Calculated properties

Calculations on AlInSb2 (R-3m, #166) with PET-OMAD-S (machine-learned potential) yield a ΔEf of 0.01 eV/atom.
Calculations on NbHf3Se8 (C2/m, #12) with PET-MAD-S 1.6 (machine-learned potential) yield a ΔEf of -1.24 eV/atom.
Calculations on GeBi3SbS7 (P3m1, #156) with rVV10 yield a ΔEf of -0.44 eV/atom.
Calculations on TaHf2C2N (P-3m1, #164) with PBEsol yield a ΔEf of -1.29 eV/atom.
Calculations on B1 aluminum arsenide with PBEsol yield a ΔEf of -0.23 eV/atom. When AlAs (cubic, F-43m) is measured, the formation enthalpy is -116.3 kJ/mol (298 K).
With PW91, we obtain for Tl2As2HfS6 (P-3, #147) a ΔEf of -0.64 eV/atom.
Calculations on TiTaSi4 (F222, #22) with optB88-vdW (remark: doubtful: it includes the strain energy of another functional's geometry) yield a ΔEf of -0.39 eV/atom.
With vdW-DF, we obtain for Au8HfCaSb4 (C2/m, #12) a ΔEf of -0.09 eV/atom.